Simulation summary

Q: What does LAK on r2SCAN geometries give for a Zn atom (bonded to 3 O and 1 H; to 4 O without the defect; 1.76 Å from the defect) at an O vacancy holding two H (charge +2; as one H on metal and a hydroxyl; the missing O was bonded to 4 Zn; nearest metals Zn at 1.9 Å, Zn at 1.9 Å, Zn at 2.3 Å, Zn at 2.9 Å and Zn at 3.1 Å) in Ga-Zn-O in the amorphous phase (Ga:Zn at. ratio 1:5) (remark: such values missed their lab check; a learned potential made the glass)?
A: The quadrupole coupling C_Q of ⁶⁷Zn is -23.6 MHz.